Simulation summary

Within r2SCAN, Sr3Au2In7 in C2/m, no. 12 is found to have a density of states within about 0.4 eV of the Fermi level of 0.392 states/eV per atom.